First-principles data

Sr2Au2Zn3 in C2/m, monoclinic by r2SCAN meta-GGA → unscreened free-electron (Drude) plasma energy 4.65 eV, lowest unscreened intraband plasma energy over electric-field directions 3.53 eV, lowest bulk plasmon energy 9.02 eV, plasmonic quality factor −ε_1/ε_2 at 633 nm 0.64, total solar absorptance of an opaque surface 33 %, T_lum (film thickness 10 nm) 30 %